Calculated properties

At the r²SCAN level, a (001)-oriented BaMoS₄ surface in I4₁/a (8.1 Å thin film) shows a surface energy of 0.2 J m⁻². At the GGA-PBE level, a (100)-oriented PdBiSb surface in P1̄ (8.0 Å thin film) shows a N(E) within ~0.2 eV of EF of 0.510 states/eV per atom.